First-principles data

optB88-vdW run on trigonal YPd₂As₂ in #164, on the lattice of YCu2As2 finished: density of states within about 0.2 eV of the Fermi level = 0.577 states/eV per atom